Simulation summary

formula & space group & theory & mixing enthalpy with respect to P6322 Hf3N and P6322 Hf3C [meV atom⁻¹] \\
\hline
Hf6CN & No. 149 & RPA@r2SCAN & -0.059 \\